Simulation summary

Formula	Space group	System	experimental value	Theory	Result
tetragonal BiHgK	P4/nmm, no. 129	-	-	r2SCAN+rVV10	ρ_calc 7.43 g/cm^3; formation energy ΔEcp relative to the most competing phases 41 meV/atom; cohesive energy (E_coh) 1.72 eV atom⁻¹; DOS at the Fermi level 0.28 per eV per atom
tetragonal ordered CsCl0.5Br0.5O2	I-42m, no. 121	-	-	DFT (r2SCAN)	ρ_calc 3.45 g/cm^3; formation energy ΔEcp relative to the most competing phases 95 meV/atom; cohesive energy (E_coh) 2.88 eV atom⁻¹
monoclinic BiAgSeS	Cc, no. 9	-	-	r2SCAN+D4	ρ_calc 7.44 g/cm^3; formation energy ΔEcp relative to the most competing phases 34 meV/atom
Pd4AgInSi	P4/mmm	-	-	DFT (PBEsol)	ρ_calc 10.25 g/cm^3; DOS at the Fermi level 0.19 per eV per atom
LiScHf2N4	I-4m2	-	-	DFT (r2SCAN)	ρ_calc 8.63 g/cm^3; formation energy ΔEcp relative to the most competing phases 47 meV/atom; cohesive energy (E_coh) 6.51 eV atom⁻¹; DOS at the Fermi level 0.05 per eV per atom
delafossite InCuO2	-	-	-	r2SCAN+rVV10	ρ_calc 6.45 g/cm^3; formation energy ΔEcp relative to the most competing phases 32 meV/atom; cohesive energy (E_coh) 4.48 eV atom⁻¹
rhombohedral Sn2BaI6	R-3m, no. 166	-	-	r2SCAN+rVV10	ρ_calc 4.77 g/cm^3; formation energy ΔEcp relative to the most competing phases 62 meV/atom; cohesive energy (E_coh) 2.97 eV atom⁻¹
rhombohedral YLaCF	R-3m, no. 166	-	-	DFT (r2SCAN)	ρ_calc 5.46 g/cm^3; formation energy ΔEcp relative to the most competing phases 34 meV/atom; cohesive energy (E_coh) 5.88 eV atom⁻¹; DOS at the Fermi level 0.36 per eV per atom
BeAuAlO3	R3m	-	-	DFT (r2SCAN)	ρ_calc 8.05 g/cm^3; formation energy ΔEcp relative to the most competing phases 35 meV/atom; cohesive energy (E_coh) 5.59 eV atom⁻¹
monoclinic BiAg2Ca2As	P2_1/m, no. 11	-	-	DFT (r2SCAN)	ρ_calc 6.68 g/cm^3; formation energy ΔEcp relative to the most competing phases 37 meV/atom; DOS at the Fermi level 0.01 per eV per atom
tetragonal AlReGe	I4mm, no. 107	-	-	DFT (r2SCAN)	ρ_calc 11.14 g/cm^3; cohesive energy (E_coh) 5.22 eV atom⁻¹
triclinic VBi2KO6	P1, no. 1	no spin	-	DFT (r2SCAN)	ρ_calc 6.47 g/cm^3; cohesive energy (E_coh) 4.53 eV atom⁻¹
Pd2CuZn	P4/mmm	-	-	DFT (r2SCAN)	ρ_calc 10.50 g/cm^3; cohesive energy (E_coh) 3.80 eV atom⁻¹; DOS at the Fermi level 0.177 per eV per atom
half-Heusler SnPtTh	-	-	-	DFT (r2SCAN)	ρ_calc 11.55 g/cm^3; formation energy ΔEcp relative to the most competing phases -110 meV/atom; cohesive energy (E_coh) 6.14 eV atom⁻¹
rhombohedral MgS2	R-3m, no. 166	-	-	DFT (r2SCAN)	ρ_calc 2.39 g/cm^3; formation energy ΔEcp relative to the most competing phases 118 meV/atom; cohesive energy (E_coh) 3.54 eV atom⁻¹
monoclinic Ag3CsTe2	C2/m, no. 12	-	-	DFT (r2SCAN)	ρ_calc 6.47 g/cm^3; formation energy ΔEcp relative to the most competing phases -22 meV/atom; cohesive energy (E_coh) 2.80 eV atom⁻¹
tetragonal NpCl4	I4_1/amd, no. 141	-	density 4.92 g/cm³ (given as specific gravity)	r2SCAN+rVV10	ρ_calc 4.92 g/cm^3; formation energy ΔEcp relative to the most competing phases -67 meV/atom; cohesive energy (E_coh) 4.21 eV atom⁻¹
orthorhombic Rb2GeO3	Cmc2_1, no. 36	-	-	DFT (r2SCAN)	ρ_calc 4.01 g/cm^3; cohesive energy (E_coh) 4.19 eV atom⁻¹
orthorhombic Sb2AsF9	Ama2, no. 40	-	-	DFT (r2SCAN)	ρ_calc 4.08 g/cm^3; formation energy ΔEcp relative to the most competing phases 8 meV/atom; cohesive energy (E_coh) 3.73 eV atom⁻¹
monoclinic Si7AsH7	Pm, no. 6	-	-	r2SCAN+rVV10	ρ_calc 2.08 g/cm^3; formation energy ΔEcp relative to the most competing phases 47 meV/atom; cohesive energy (E_coh) 3.51 eV atom⁻¹
LiLa2O2(PO4)	P2/c	-	-	r2SCAN+rVV10	ρ_calc 5.14 g/cm^3; formation energy ΔEcp relative to the most competing phases 42 meV/atom; cohesive energy (E_coh) 6.32 eV atom⁻¹
cubic CuSrH3	Pm-3m, no. 221	-	-	DFT (r2SCAN)	ρ_calc 4.89 g/cm^3; cohesive energy (E_coh) 2.91 eV atom⁻¹; DOS at the Fermi level 0.045 per eV per atom
orthorhombic SCl2	Aea2, no. 41	-	-	r2SCAN+rVV10	ρ_calc 2.01 g/cm^3; formation energy ΔEcp relative to the most competing phases 95 meV/atom; cohesive energy (E_coh) 2.12 eV atom⁻¹
monoclinic Te3I4Br4	C2/m, no. 12	-	-	optB86b-vdW	ρ_calc 4.81 g/cm^3
tetragonal Ga2HgTe4	P-42c, no. 112	-	Ga2HgTe4 (I-4): density 6.42 g/cm³ (direct experimental density, not x-ray)	DFT (r2SCAN)	ρ_calc 6.14 g/cm^3; cohesive energy (E_coh) 2.53 eV atom⁻¹
monoclinic ZnI2O6	P2_1, no. 4	-	ZnI2O6 (phase not stated): density 5.064 g/cm³ (298 K)	DFT (r2SCAN)	ρ_calc 5.15 g/cm^3; formation energy ΔEcp relative to the most competing phases -88 meV/atom; cohesive energy (E_coh) 2.96 eV atom⁻¹
cubic ZnPdLiGe	F-43m, no. 216	-	-	DFT (r2SCAN)	ρ_calc 7.38 g/cm^3; cohesive energy (E_coh) 3.17 eV atom⁻¹; DOS at the Fermi level 0.22 per eV per atom
hexagonal Rh6ZrSi4	P-6m2, no. 187	-	-	DFT (r2SCAN)	ρ_calc 8.81 g/cm^3; formation energy ΔEcp relative to the most competing phases -25 meV/atom; cohesive energy (E_coh) 6.15 eV atom⁻¹; DOS at the Fermi level 0.34 per eV per atom
rhombohedral NaHS	R3m, no. 160	-	NaHS (R-3m): density 1.79 g/cm³ (given as specific gravity)	r2SCAN+rVV10	ρ_calc 1.87 g/cm^3; formation energy ΔEcp relative to the most competing phases -94 meV/atom; cohesive energy (E_coh) 3.00 eV atom⁻¹
tetragonal ZnBaPF	P4/nmm, no. 129	-	-	DFT (r2SCAN)	ρ_calc 5.15 g/cm^3; formation energy ΔEcp relative to the most competing phases -14 meV/atom; cohesive energy (E_coh) 4.05 eV atom⁻¹
tetragonal Be3Ru	I4/mmm, no. 139	-	-	DFT (r2SCAN)	ρ_calc 5.63 g/cm^3; formation energy ΔEcp relative to the most competing phases 64 meV/atom; cohesive energy (E_coh) 4.76 eV atom⁻¹; DOS at the Fermi level 0.22 per eV per atom
Tc2RhSi2	I4/mmm	-	-	DFT (PBEsol)	ρ_calc 9.13 g/cm^3; DOS at the Fermi level 0.61 per eV per atom